First-principles data

V2CuGa [P4/mmm] was studied in DFT-r2SCAN, where its logarithmic volume derivative of the magnetic moment equals 2.08 and its bulk modulus of elasticity equals 141 GPa.
Within DFT-r2SCAN, rhombohedral niobium manganese germanide Nb$_2$Mn$_3$Ge [R$\bar{3}$m, #166] is found to have a logarithmic volume derivative of the magnetic moment of 1.77 and a bulk modulus of elasticity of 126 GPa.
tetragonal strontium iron ruthenium oxide Sr$_4$Fe$_3$RuO$_{12}$ [P4/mmm, #123] was studied in r2SCAN+U, where its logarithmic volume derivative of the magnetic moment equals 0.23 and its bulk modulus of elasticity equals 165 GPa.
Within DFT-r2SCAN, ScZrCo [Cm] is found to have a logarithmic volume derivative of the magnetic moment of 2.34 and a bulk modulus of elasticity of 87.7 GPa.
Within DFT-r2SCAN, orthorhombic Ti-Mn-Pt compound Ti$_4$Mn$_3$Pt [Pmmm, #47] is found to have a logarithmic volume derivative of the magnetic moment of 8.20 and a bulk modulus of elasticity of 150 GPa.
Within DFT-r2SCAN, hexagonal lanthanum iron silicide LaFe$_6$Si$_6$ [P6/mmm, #191] is found to have a logarithmic volume derivative of the magnetic moment of 1.11 and a bulk modulus of elasticity of 135 GPa.
Within DFT-r2SCAN, tetragonal La-In-Sn compound La$_5$In$_2$Sn [I4/mcm, #140] is found to have a logarithmic volume derivative of the magnetic moment of 5.27 and a bulk modulus of elasticity of 39.6 GPa.
tetragonal vanadium platinum antimonide VPt$_6$Sb [P4/mmm, #123] was studied in DFT-r2SCAN, where its logarithmic volume derivative of the magnetic moment equals 0.31 and its bulk modulus of elasticity equals 220 GPa.
triclinic Fe-Zn compound Fe$_3$Zn$_2$ [P$\bar{1}$, #2] was studied in DFT-r2SCAN, where its logarithmic volume derivative of the magnetic moment equals 0.56 and its bulk modulus of elasticity equals 138 GPa.
Within DFT-r2SCAN, MnGeO [Imm2] is found to have a logarithmic volume derivative of the magnetic moment of 0.24 and a bulk modulus of elasticity of 69.7 GPa.
Within DFT-r2SCAN, MnRh5Ga4 [P4/mmm] is found to have a logarithmic volume derivative of the magnetic moment of 0.23 and a bulk modulus of elasticity of 202 GPa.
C36 HfZn$_2$ [P6$_3$/mmc, #194] was studied in DFT-r2SCAN, where its logarithmic volume derivative of the magnetic moment equals 0.22 and its bulk modulus of elasticity equals 122 GPa.
rhombohedral La$_8$As$_3$P$_3$N [R$\bar{3}$m, #166] was studied in r2SCAN+rVV10, where its logarithmic volume derivative of the magnetic moment equals 0.63 and its bulk modulus of elasticity equals 72.1 GPa.
Within r2SCAN+rVV10, La2MgN [R3m] is found to have a logarithmic volume derivative of the magnetic moment of 1.54 and a bulk modulus of elasticity of 44.3 GPa.
orthorhombic europium gold germanide Eu$_2$AuGe$_3$ [Fmmm, #69] was studied in DFT-r2SCAN, where its logarithmic volume derivative of the magnetic moment equals 0.02 and its bulk modulus of elasticity equals 59.6 GPa.
Within DFT-r2SCAN, monoclinic europium aluminum germanide Eu$_3$Al$_2$Ge$_4$ [C2/m, #12] is found to have a logarithmic volume derivative of the magnetic moment of -0.01 and a bulk modulus of elasticity of 54.4 GPa.